DFT results

* RhAsSe in Pca2_1: PBEsol static dielectric constant κ 25.7
* CdCuTeF in P4/nmm: SCAN+rVV10 E_f -0.92 eV per atom
* BaZnOSe in P6_3mc: MACE-MPA-0+D3(BJ) (machine-learned potential) isotropic shear modulus μ (Hill approximation) 23.18 GPa, Hill-averaged Young's modulus 60.93 GPa, second-order elastic constant C11 87.91 GPa, second-order elastic constant C12 48.49 GPa, second-order elastic constant C13 36.70 GPa, second-order elastic constant C33 76.71 GPa
* KCuCl2 in I-42d: HSE12+SOC m_e* 0.40 m_e